First-principles data

orthorhombic Ag2CuF4 (Cmce) by r2SCAN meta-GGA => E_form -1.43 eV/atom
monoclinic Rb2MoO2S2 (C2/c) by HSE06 hybrid DFT => calculated Eg 2.92 eV
orthorhombic KCuF4 (Cmcm) by r2SCAN meta-GGA => net spin moment 0.00 μB/atom
orthorhombic TlOCl (Pmmn) by r2SCAN meta-GGA => E_form -0.82 eV/atom